First-principles data

bare, unpassivated NiSi(010) (space group No. 62, Pnma setting, b shortest), surface Ni atom (bonded to 4 Si, and to O of the adsorbate; 0.1 Å above the adsorbate-free surface's top heavy atom) beside intact adsorbed EtCOOH, coverage 0.89 per nm²; r2SCAN+rVV10 (remark: the thin slab distorts; the surface is metastable, as it has a lower form; at best metastable, as a reacted form is lower; a bond of the surface opens); shortest bond length Ni-Si: 2.23 Å; longest bond length Ni-Si: 2.31 Å; bond length Ni-O (to the adsorbate): 2.08 Å